DFT-LDA predicts that PbSiPAs (R3m) (remark: doubtful) has a mean density of states in a window of roughly ±0.2 eV centred on E_F of 0.295 states/eV per atom. PBE+D3(BJ) predicts that MoNbSe2S2 (P3m1) (-1% uniaxial strain along [1-100]) has a mean density of states in a window of roughly ±0.2 eV centred on E_F of 0.466 states/eV per atom, an energy difference ΔE with respect to the unstrained lattice of 1.135 meV/atom and an axial stress under uniaxial loading (tensile positive) of -1.700 GPa. LDA (VWN) predicts that Cd3Mo (Pm-3m) has a mean density of states in a window of roughly ±0.2 eV centred on E_F of 0.587 states/eV per atom and a Fermi-surface average of v_F of 2.701 10⁵ m/s. revTPSS predicts that Pb3GeSn2 (Imm2) has a mean density of states in a window of roughly ±0.2 eV centred on E_F of 0.248 states/eV per atom. RPBE predicts that ordered TiGa0.75Al0.25 (Pmmm) has a mean density of states in a window of roughly ±0.2 eV centred on E_F of 0.806 states/eV per atom. DFT (PBEsol) predicts that Cd3YSi2 (P6/mmm) has a mean density of states in a window of roughly ±0.2 eV centred on E_F of 0.446 states/eV per atom. PW91 gives Zr3CN (R-3) (-3% biaxial strain in the (0001) plane) a mean density of states in a window of roughly ±0.2 eV centred on E_F of 0.677 states/eV per atom. revTPSS gives Ag (Fm-3m) a mean density of states in a window of roughly ±0.2 eV centred on E_F of 0.262 states/eV per atom and a Fermi-surface average of v_F of 14.22 10⁵ m/s. DFT (PBEsol) predicts that Zn3P2 (Pn-3m) has a mean density of states in a window of roughly ±0.2 eV centred on E_F of 0.126 states/eV per atom. PBE+D3 predicts that La5N4Sb (C2/m) has a mean density of states in a window of roughly ±0.2 eV centred on E_F of 0.170 states/eV per atom. rev-vdW-DF2 gives BiInCu (I4mm) a mean density of states in a window of roughly ±0.2 eV centred on E_F of 0.423 states/eV per atom. DFT-LDA gives BaAu2Se2 (I4/mmm) (remark: doubtful) a mean density of states in a window of roughly ±0.2 eV centred on E_F of 0.063 states/eV per atom. r2SCAN meta-GGA predicts that TlGaSeTe (P4mm) has a mean density of states in a window of roughly ±0.2 eV centred on E_F of 0.364 states/eV per atom and a Fermi-surface average of v_F of 7.053 10⁵ m/s. WC predicts that PbSi3 (R3m) has a mean density of states in a window of roughly ±0.2 eV centred on E_F of 0.121 states/eV per atom. DFT (PBEsol) gives Pb2YPS6 (Fm-3m) a mean density of states in a window of roughly ±0.2 eV centred on E_F of 0.356 states/eV per atom. DFT (PBEsol) gives AlMg3 (Pm-3m) a mean density of states in a window of roughly ±0.2 eV centred on E_F of 0.403 states/eV per atom, a Fermi-surface average of v_F of 10.24 10⁵ m/s, a Hill shear modulus of 25.09 GPa, a Hill-averaged Young's modulus of 63.78 GPa, an elastic tensor component C11 of 74.12 GPa and an elastic tensor component C12 of 32.59 GPa.